Simulation summary

## the reaction CH2OH* → CHOH* + H* on Si-terminated ZrSi2(021) (axes c < a < b)
r2SCAN+rVV10//rev-vdW-DF2 results
remark: the same calculation in rev-vdW-DF2 missed its lab check
activation energy (E_a) relative to the adsorbed reactant state: 1.30 eV

## Rh(Me-amd)(CO)2(ads) → Rh(CH3NC(CH3)NCH2)(CO)2(ads) + H(ads) on the Rh(111) surface precovered with 23.5 B atoms per nm², 1.57 nm² cell, Me-amd: N,N'-dimethylacetamidinate
RPBE//rev-vdW-DF2 results
remark: this method puts whole depositions too far uphill; the surface itself rearranges; an adsorbed state may be short-lived; the layer rearranges into a lower form than its reference; the layer has a lower arrangement that the search missed; the search may have missed a lower arrangement of the layer
reaction energy at infinite separation of the adsorbed species: -2.01 eV

## monoclinic hafnium oxide, V_O-V_O complex, first O site 4-coordinate by Hf, mean 2.20 Å, second O site 4-coordinate by Hf, mean 2.20 Å, spin-only moments 0 μB (charge 0) and 1 μB (charge -1), charge 0 in a higher-lying local minimum
HSE06 results
remark: such values missed their lab check
structural relaxation energy of the q = 0 state from the atomic positions of the q = -1 state: 0.72 eV
mean number of phonons emitted (Huang–Rhys factor) on relaxing in charge state 0 from the charge -1 geometry: 21
effective harmonic phonon energy of the q = 0 potential energy curve in the 0/-1 configuration coordinate diagram: 25 meV
structural relaxation energy of the q = -1 state from the atomic positions of the q = 0 state: 0.68 eV
mean number of phonons emitted (Huang–Rhys factor) on relaxing in charge state -1 from the charge 0 geometry: 20
effective harmonic phonon energy of the q = -1 potential energy curve in the 0/-1 configuration coordinate diagram: 25 meV

## cubic yttrium oxide, Sb_Y, Y sublattice position coordinated by 6 O atoms, mean separation 2.28 Å, total spin magnetization 0 μB (charge state 0), 1 μB (charge state -1), metastable state of the -1 defect
HISS results
remark: one charge is never the lowest (negative U); such values missed their lab check
vertical optical ionization energy, electron to the conduction band, initial charge state -1: 2.94 eV

## C in Fd-3m, Si on C's site next to interstitial H, net spin 0 μB at charge +1 and 1 μB at charge 0, in a metastable form at charge +1
HISS results
remark: the pair isn't bound at some charges; such values missed their lab check
vertical emission energy for recombination of a conduction band electron with the defect in charge state +1: 1.29 eV
vertical optical ionization energy, electron to the conduction band, initial charge state 0: 4.52 eV
photon energy of vertical emission on hole capture at charge 0, if radiative: 1.50 eV
vertical valence-band-to-defect transition energy, initial charge +1: 4.73 eV

## aluminum nitride, Ti_Al-S_N complex, charge +1, spin 1/2, about Cs symmetry, nucleus: N with 3 Al at 1.86 to 1.88 Å and 1 Ti at 1.99 Å, 1.99 Å from the atom with the most spin, mean of 2 alike
r2SCAN on HSE06 geometries results
remark: in a test radical the isotropic part was over 25% off the all-electron value
¹⁴N isotropic hyperfine coupling constant: -0.66 MHz
dipolar hyperfine coupling T of ¹⁴N (A∥ = A_iso + 2T): 1.47 MHz

## reaction HfCp(NH)Cl3* → HfCp(NH)Cl2* + Cl* on Hf/N-terminated HfN(100)
harmonic transition-state theory on RPBE//rev-vdW-DF2 results
remark: the saddle has no imaginary mode on a rigid slab
log10 of the rate constant of the forward reaction in s⁻¹ at 200 °C: 6.2
log10 of the rate constant of the forward reaction in s⁻¹ at 300 °C: 7.3
log10 of the rate constant of the forward reaction in s⁻¹ at 400 °C: 8.1
lg(k_rev/s⁻¹) at 300 °C, site-normalised, unit coverages: 8.7

## aqueous cleavage of the Si-O bond of Si(OH)3-OPO(OH)2 (a cluster model of phosphosilicate glass) by OH⁻ with N(CH3)4⁺, reactants plus 3 explicit H2O, preformed etchant complex conc. 1 M, associative mechanism, alt. to lowest path found
PBE0-D3(BJ)/SMD//B3LYP-D4 results
remark: this method missed its lab check
activation free energy at 25 °C (largest rise from the reactants or any earlier minimum): 56.1 kJ mol⁻¹

## hydroxylated anatase TiO2(001) at a terminal OH coverage of 4.7 nm⁻², N atom (in C11H24HfN3; bonded to H, 2 C and Hf) of reacted HfCp(NMe2)3 (turned into C11H24HfN3 (with H from the slab, on O)), coverage 0.78 × 10¹⁴ cm⁻²
r2SCAN ΔSCF on r2SCAN+rVV10 geometries results
remark: not checked against measurements; the real surface's full reconstruction is left out; other products may be lower
core-level N 1s binding-energy shift relative to N bonded to 2 C and Hf in gaseous HfCp(NMe2)3, a mean over 3 such atoms: 2.17 eV
initial-state N 1s chemical shift relative to N bonded to 2 C and Hf in gaseous HfCp(NMe2)3, averaged over 3 such sites: 2.57 eV
screening contribution to the N 1s binding-energy shift relative to N bonded to 2 C and Hf in cyclopentadienyltris(dimethylamido)hafnium vapour, averaged over 3 such atoms: -0.40 eV

## Nb substituting for Rh at the Σ3 (111)[1-10] symmetric tilt grain boundary in RhAl with the CsCl structure, solute coverage of one atom per 0.61 nm²
PBEsol results
remark: not checked against measurements; the fracture surfaces are metastable
change in ideal work of separation per segregant atom, Rice-Wang thermodynamic model, segregant remaining at its as-fractured site (negative if embrittling): 0.61 eV

## the reaction H2* → 2 H* on Al-terminated Al3Ta(110) precovered with 17.2 Al per nm², 1.4 nm² cell
RPBE//rev-vdW-DF2 results
remark: a stray imaginary mode, so a lower structure may lie near
activation energy (E_a) relative to the adsorbed reactant state: 1.31 eV

## amorphous In2O3 (a-In2O3), O atom (bonded to 4 In; 3.85 Å from the defect) at an O vacancy (charge +2; the missing O was bonded to 3 In; nearest metals In at 2.3 Å, In at 2.4 Å, In at 3.3 Å, In at 3.4 Å and In at 4.0 Å)
r2SCAN results
remark: not checked against measurements; a learned potential made the glass; includes a lasting rearrangement of the glass; without the cell's charged background, about 0.2 eV higher per unit of positive charge; with the core hole its sign may differ
initial-state ΔBE(O 1s) vs. the O mean in the defect-free film: 0.26 eV
initial-state ΔBE(O 1s) vs. the same atom without the defect: 0.04 eV